formula, system, functional, remark, Ga 2p3/2 BE shift from the substrate signal [eV]
amorphous InGaZnO₄ with 6.9 OH groups/nm², "surface Ga atom (bonded to 3 O, and to Cl of the adsorbate; 1.1 Å below the adsorbate-free surface's top heavy atom) beside reacted MoO2Cl2 (split into ClMoO2 (on O) and Cl (on Ga)), adsorbate coverage of 0.86 per nm²", HSE06 ΔSCF on r2SCAN+rVV10 geometries, "its lab check passed, but had no case like this; one small patch, and a learned potential made the glass; the surface is metastable, as it has a lower form; other products may be lower", 0.83